Calculated properties

Compound & Symmetry & System & Functional & Remark & Surface energy σ [J m⁻²] \\
\hline
ordered CoGe$_{0.5}$Si$_{0.5}$ (100) surface & #4 & 9.1 Å film & PW91 & doubtful: it includes the strain energy of another functional's geometry & 1.57 \\
BiSb3SeTe5 & Cm & (010) surface, 8.5 Å film & PBE+D3(BJ) & doubtful: it includes the strain energy of another functional's geometry & 0.68 \\